| compound | space group | functional | formation energy from the elements [eV per atom] |
|---|---|---|---|
| Ti<sub>2</sub>V<sub>3</sub>Fe | R-3m | HSE06 | 0.04 |